## magnesium nickel fluoride (MgNiF4) (No. 65)
PET-OMat-S (machine-learned potential) results
Hill shear modulus: 41.11 GPa
modulus of elasticity (Hill average): 108.4 GPa
polycrystalline Poisson's ratio ν (Hill average): 0.318
longitudinal wave speed cL in a polycrystal: 6.333 km/s
polycrystalline shear wave velocity: 3.269 km/s
Debye temperature from elastic constants: 483.6 K

## barium titanium oxide (BaTiO3) (No. 221), in the unit cell of SrTiO3
PET-MAD-S 1.6+D3(BJ) (machine-learned potential) results
Hill shear modulus: 142.8 GPa
modulus of elasticity (Hill average): 354.7 GPa
C11: 412.4 GPa
C12: 137.7 GPa
C44: 146.5 GPa
expt.: unstrained BaTiO3 (cubic, Pm-3m): Young's modulus 120 GPa (ceramic, above Tc), C11 214 GPa, C12 140 GPa, C44 108 GPa (single crystal, paraelectric phase); unstrained BaTiO3 (tetragonal, P4mm): shear modulus 67 GPa (293 K, polycrystal average from single-crystal data)

## Ti3MoAl8 (Imm2)
EAM (force field) results
Hill shear modulus: 20.96 GPa
modulus of elasticity (Hill average): 55.87 GPa
polycrystalline Poisson's ratio ν (Hill average): 0.333
longitudinal wave speed cL in a polycrystal: 4.763 km/s
polycrystalline shear wave velocity: 2.384 km/s
Debye temperature from elastic constants: 309.1 K

## praseodymium manganese carbide (PrMn3C2) (No. 191)
PET-OMat-S (machine-learned potential) results
Hill shear modulus: 93.73 GPa
modulus of elasticity (Hill average): 242.8 GPa
C11: 317.7 GPa
C12: 177.6 GPa
C13: 126.2 GPa
C33: 292.0 GPa